Simulation summary

Q: What does PET-MAD-S 1.6 (machine-learned potential) give for Al9Ga2InN12 (P31m)?
A: The ΔH_mix relative to GaAl3N4 (P3m1) and InAl3N4 (P3m1) is -5.169 meV per atom.